Mg4In5Ga (space group P-1) / r2SCAN / number of 5s electrons per indium atom in filled states: 1.4 / occupied In 5s band centre relative to EF: -5.24 eV / number of 5p electrons per indium atom in filled states: 2.4 / occupied In 5p band centre relative to EF: -3.30 eV / number of 4s electrons per gallium atom in filled states: 1.5 / occupied Ga 4s band centre relative to EF: -5.50 eV